Calculated properties

r²SCAN+rVV10 run on NaLi3PtO4 (space group Cm) finished: excess enthalpy over a mechanical mixture of I4/m Li4PtO4 and I4/m Na4PtO4 = 38.00 meV atom⁻¹